We ran r2SCAN+rVV10 on the etch step *Ga + *OH + HF(g) → *Ga-F + H2O(g) (HF turning OH into H2O; once the site has reacted with 1 HF) on clean β-Ga<sub>2</sub>O<sub>3</sub>(010) surface (1.37 nm² surface cell) (remark: the surface is metastable, as it has a lower form; so low a frequency is only rough) and found that its lower bound on the imaginary frequency of the transition state is 122 1/cm.